First-principles data

Calculations on Li2YScSe4 (space group P2/m) with HSE06 yield a computed max. energy gap near E_F of 2.234 eV and a computed HOMO-LUMO energy gap ΔE_HL of 2.234 eV. With r2SCAN+D4, we obtain for a neutral Mg-on-Si antisite (MgSi) in MgAg2SiS4 (space group I-42m) (32-site supercell) (remark: doubtful: the moment doesn't fit the electron count, so bands are partly filled on this k-mesh) a net spin magnetic moment per cell of 1.559 Bohr magnetons and a max. atomic spin moment m_s of 0.100 Bohr magnetons.